Calculated properties

Compound	Symmetry	Method	Volume [Å3/atom]
TiSTe	I212121, orthorhombic	r2SCAN	32.0